compound; space group; system; functional; result
3R beta-CuSCN; R3m; S 2p3/2 core level; HSE06; binding energy relative to the valence band maximum 163.08 eV
calcite-type iron(III) borate; -; 1s core orbital of oxygen; HSE06; binding energy relative to the valence band maximum 527.37 eV
zircon-type gadolinium orthovanadate; -; 2p3/2 core orbital of vanadium; HSE06; binding energy relative to the valence band maximum 513.87 eV
ordered Cd0.125Zn0.875Se; F-43m, no. 216; 2p3/2 core orbital of zinc; HSE06; binding energy relative to the valence band maximum 1018.23 eV
chalcopyrite silver aluminium diselenide; -; 3d core orbital of silver, reference: silver, in space group 225; r²SCAN; "binding energy relative to the valence band maximum 367.28 eV; BE shift -1.02 eV; initial-state shift -2.05 eV; BE shift due to core-hole screening 1.04 eV"
CaNb2O6; Pbcn; O 1s core level; HSE06; binding energy relative to the valence band maximum 526.20 eV
wurtzite MgSe; P63mc; Se 3d core level, reference: 2H-NbSe2, in space group 194; r²SCAN; "binding energy relative to the valence band maximum 52.64 eV; BE shift -0.46 eV; initial-state shift -1.80 eV; BE shift due to core-hole screening 1.34 eV"
olivine-type dicalcium germanate; -; 1s core orbital of oxygen, reference: IrO2, in space group 136; r²SCAN; "binding energy relative to the valence band maximum 528.09 eV; BE shift -1.91 eV; initial-state shift -4.04 eV; BE shift due to core-hole screening 2.13 eV"
c-trizirconium tetranitride; I-43d, no. 220; 3d core orbital of zirconium, reference: zirconium, in space group 194; r²SCAN; "binding energy relative to the valence band maximum 179.79 eV; BE shift 0.99 eV; initial-state shift -0.18 eV; BE shift due to core-hole screening 1.18 eV"
AgCu2PS4; Pmn21, no. 31; 2p3/2 core orbital of copper; HSE06; binding energy relative to the valence band maximum 929.62 eV
Sr2CoMoO6; C2/m, no. 12; 3d core orbital of strontium, reference: strontium, in space group 225; r²SCAN; "binding energy relative to the valence band maximum 132.83 eV; BE shift -1.37 eV; initial-state shift -2.87 eV; BE shift due to core-hole screening 1.50 eV"
BiTa7O19; P-6c2, no. 188; 4f7/2 core orbital of tantalum; HSE06; binding energy relative to the valence band maximum 23.01 eV